Calculated properties

fcc Al Σ3(111)[1-10] symmetrical tilt grain boundary with Si solute (solute in place of a boundary-plane Al atom, 1 per 0.83 nm²) was studied in DFT-r2SCAN (remark: this method missed its lab check), where its solute binding energy relative to a substitutional site in bulk Al, negative if bound equals -0.04 eV.